DFT results

Zr5Si3 contact to Ge(111)
functional: DFT-r2SCAN
interface energy E_int: 0.391 J/m²

Cmcm ZrGe2(021) on P-3m1 Ge2Sb2Te5(0001)
functional: r2SCAN+rVV10
shortest film–substrate distance: 2.93 Å
interface dipole potential: 0.313 eV